Simulation summary

vacancy of B beside a vacancy of N in free-standing monolayer h-BN / r2SCAN+rVV10 with spin–orbit coupling (remark: an unsure charge correction; such values missed their lab check) / transition level above valence band (-1/-2) 5.85 eV / transition level relative to the vacuum level (-1/-2) -0.19 eV
AsH3/amorphous InGaZnO4 adsorption system with a bare substrate, molecularly adsorbed at 0.86 per nm² / r2SCAN+rVV10 (remark: one small patch, and a learned potential made the glass) / net Bader charge on the adsorbate 0.20 e / vacuum level shift on adsorption -0.85 eV
the gas-phase dissociative ionization e⁻ + GeH4 → GeH3⁺ + H + 2 e⁻ / PBE0-D3(BJ)//ωB97X-D3(BJ) (remark: not checked against measurements) / thermochemical threshold energy at 0 K 11.47 eV
CH3CHCHN(CH3)CH3 adsorbed on Ni/Si-terminated NiSi(111) / rev-vdW-DF2 / shortest bond from adsorbate C to surface Si 1.95 Å / shortest bond from adsorbate N to surface Si 2.00 Å / C-C bond length within the adsorbate 1.53 Å / longest C-N bond length within the adsorbate 1.53 Å
gas-phase reaction SnMe3(iPr) → SnMe3 + iPr / a collision-limit estimate on ωB97M(2)//PBE0-D3(BJ) (remark: not checked against measurements) / log10 of an upper bound on the high-pressure rate constant in s⁻¹ (200 °C) -9.9 / log10 of an upper bound on the high-pressure rate constant in s⁻¹ (300 °C) -4.7 / log10 of an upper bound on the high-pressure rate constant in s⁻¹ (400 °C) -1.1
the gas-phase reaction Hf(NH2)(NMe2)3 → Hf(NMe2)3 + NH2 / ωB97M(2)//PBE0-D3(BJ) (remark: not checked against measurements) / bond dissociation enthalpy at 298 K 447.3 kJ/mol
gas-phase reaction BH2(tBu) → BH3 + Me2C=CH2 / PBE0-D3(BJ) (remark: not checked against measurements) / reaction enthalpy at 298 K 124.3 kJ/mol / reaction entropy at 298 K and 1 bar 144 J/(mol K)
amorphous TiO2 with 4.1 OH per 100 Å² of surface, reaction C2H5O* → C2H4 + O* + H* at a full inhibitor layer of ethanol (bound by EtOH + OH* → C2H5O* + H2O; 4.1 per nm²), 1.46 nm² surface unit cell / transition-state theory on rev-vdW-DF2//r2SCAN+rVV10 (remark: r2SCAN+rVV10 missed its lab check on layers' densities and losses; one patch of a glass that a learned potential made) / Arrhenius activation energy of the forward reaction (250 °C) 1.44 eV / log10 of the rate constant of the forward reaction in s⁻¹ (250 °C) -1.6 / log10 of the reverse rate constant in s⁻¹ (250 °C) -0.6 / Arrhenius activation energy of desorption of the gaseous product (250 °C) 0.27 eV / log10 of the rate constant of desorption of the gaseous product in s⁻¹ (250 °C) 12.5
gas-phase dissociative ionization e⁻ + Mg(NH2)(NEt2) → Mg(NEt2) + NH2⁺ + 2 e⁻ / B2GP-PLYP-D3(BJ)//ωB97X-D3(BJ) (remark: not checked against measurements) / thermochemical threshold energy at 0 K 14.68 eV
the gas-phase dissociative electron attachment e⁻ + Pt(CO)3(PH3) → Pt(CO)2(PH3)⁻ + CO / r2SCAN-D4//ωB97X-D3(BJ) (remark: not checked against measurements) / thermochemical threshold energy at 0 K -0.09 eV
amorphous indium zinc oxide with an atomic In:Zn ratio of 1:3, O atom (neighbours Zn at 1.98 Å (which has 3 O), Zn at 1.99 Å (5 O), Zn at 2.00 Å (5 O), Zn at 2.01 Å (4 O); 2.72 Å from the defect) at an O vacancy holding two H (charge +1; as two H on metals; the missing O was bonded to 1 In and 3 Zn; nearest metals Zn at 1.9 Å, Zn at 2.1 Å, Zn at 2.2 Å, In at 2.4 Å and Zn at 3.0 Å) / HSE06 on r2SCAN geometries (remark: a learned potential made the glass; the structure isn't a minimum in HSE06; this form is never the stable one in HSE06) / isotropic ¹⁷O hyperfine coupling -9.0 MHz / principal ¹⁷O hyperfine value (smallest in size) 2.7 MHz / principal ¹⁷O hyperfine value (middle in size) 2.9 MHz / principal ¹⁷O hyperfine value (largest in size) -32.6 MHz
amorphous In-Ga-Zn oxide (In:Ga:Zn = 4:1:1), In atom (bonded to 6 O; to 5 O without the defect; 2.72 Å from the defect) at interstitial H (charge +1; as a hydroxyl; nearest metals Zn at 2.3 Å, In at 2.6 Å, Ga at 2.7 Å, In at 2.7 Å and In at 2.9 Å) / LAK on r2SCAN geometries (remark: such values missed their lab check, which had only other elements; a learned potential made the glass; includes a lasting rearrangement of the glass) / quadrupole coupling C_Q of ¹¹⁵In 294 MHz
Ca/Zr co-substituted wurtzite GaN with cation-site fractions of 4.17% Ca and 4.17% Zr, zero stress, single Ga44Ca2Zr2N48 SQS, monodomain state / r2SCAN+rVV10 (remark: this method missed its lab check) / piezoelectric constant d33 4.2 pm/V / piezoelectric constant d31 -2.0 pm/V / piezoelectric constant d15 -3.7 pm/V / piezoelectric constant d33,f of a clamped film (along c) 3.00 pm/V
H at the Mo(110)/TiN(001) coincidence interface, area per solute 0.84 nm², supercell with 12:10 surface cells, rotation angle 26.2°, in-plane strains in TiN of -1.9% and -4.1% / RPBE (remark: not checked against measurements; an idealized interface, with no sites tried inside the TiN) / segregation energy from an interstitial site in bulk Mo (negative if bound) (most stable site) -0.89 eV
HfZrO4 (hafnium zirconate) in No. 4, P in an interstitial position, ordered alloy / HSE (remark: a lower state may be missing; the host's gap may be too narrow; this method missed its lab check) / transition level above valence band (+3/+1) 3.44 eV / transition level below conduction band (+3/+1) 2.30 eV / transition level above valence band (+1/-1) 3.82 eV / transition level below conduction band (+1/-1) 1.93 eV
α-aluminium oxide, Si dopant on an Al site adjacent to an Al vacancy, charge +1, spin 3/2, about C3 symmetry, nucleus: O with 4 Al at 1.86 to 2.07 Å, 2.28 Å from the atom with the most spin, mean of 3 alike / HSE (remark: the ground state is unsure) / principal ¹⁷O hyperfine value (smallest in size) -2.83 MHz / principal ¹⁷O hyperfine value (middle in size) -2.91 MHz / principal ¹⁷O hyperfine value (largest in size) -29.4 MHz / core-polarization part of the isotropic ¹⁷O hyperfine coupling 7.24 MHz
L12 scandium trialuminide, Ti dopant on a Sc site / GGA-PBEsol (remark: not checked against measurements) / isotropic principal value of the elastic dipole (positive if it expands the crystal) -3.8 eV
2H-molybdenum(IV) sulfide, N dopant on a S site adjacent to H in an interstitial position, 2H structure, lattice parameters fixed at measured values, net charge 0 / r²SCAN (remark: such values missed their lab check, which had only other elements) / initial-state Mo 3d binding-energy shift from the perfect crystal (mean over 3 atoms 2.4 Å from the defect's centre) 0.06 eV / initial-state S 2p binding-energy shift from the perfect crystal (mean over 6 atoms 3.1 Å from the defect's centre) -0.05 eV / initial-state S 2p binding-energy shift from the perfect crystal (one atom 3.2 Å from the defect's centre) -0.05 eV / initial-state S 2p binding-energy shift from the perfect crystal (mean over 3 atoms 3.5 Å from the defect's centre) 0.03 eV / initial-state Mo 3d binding-energy shift from the perfect crystal (one atom 4.0 Å from the defect's centre) -0.03 eV
SiMe3(NHSiMe3) adsorbed on α-quartz SiO2(0001) with 9.7 geminal silanols per nm², molecularly adsorbed at 0.70 per nm² / r2SCAN+rVV10 / shortest hydrogen bond (O-H···N, from the surface's H to the acceptor) 1.73 Å / largest change in Si-N bond length on adsorption 0.031 Å / largest change in N-H bond length on adsorption 0.011 Å / largest change in Si-C bond length on adsorption -0.010 Å
the gas-phase dissociative electron attachment e⁻ + Rh(Me-amd)(C2H4)2 → Rh(Me-amd)(C2H4)⁻ + C2H4, Me-amd: N,N'-dimethylacetamidinato / PBE0-D3(BJ)//ωB97X-D3(BJ) (remark: not checked against measurements) / thermochemical threshold energy at 0 K 0.91 eV
alpha-trisilicon tetranitride, Ga dopant on a Si site, 6c Wyckoff site, 4 N neighbors at an average of 1.73 Å, chemical potentials referenced to the elemental phases (Δμ_i = 0) / rev-vdW-DF2 with HSE06 band edges (remark: not checked against measurements) / formation energy with Fermi level in mid gap 1.76 eV / most stable charge with Fermi level in mid gap -1 e
gas-phase reaction InCl2(NEt2) → InCl2(NHEt) + C2H4 / transition-state theory on ωB97M-V//PBE0-D3(BJ) (remark: not checked against measurements; the program warned about an electronic state) / log10 of the high-pressure rate constant in s⁻¹ (200 °C) -18.2 / log10 of the high-pressure rate constant in s⁻¹ (300 °C) -12.7 / log10 of the high-pressure rate constant in s⁻¹ (400 °C) -8.7
gaseous ZrCl(OH)3, name: chlorotrihydroxozirconium / binary-encounter-Bethe (BEB) theory on Hartree-Fock orbitals with an ωB97M-V threshold (remark: not checked against measurements; Hartree-Fock's electronic state may differ from DFT's) / total electron-impact ionization cross section at 100 eV 12.1 Å² / total electron-impact ionization cross section at 200 eV 10.1 Å² / total electron-impact ionization cross section at 500 eV 6.15 Å² / total electron-impact ionization cross section at 1000 eV 3.78 Å²
Ge in place of one Ni atom in the top plane of the ferromagnetic Ni(100) surface / r2SCAN+rVV10 on rescaled rev-vdW-DF2 geometries (remark: the same calculation in rev-vdW-DF2 missed its lab check on pure metals) / substitution energy (Ge taken from solid Ge, Ni returned to ferromagnetic solid Ni) -1.66 eV / segregation energy (from the like site 5.2 Å deep, negative if this site is favored) -0.84 eV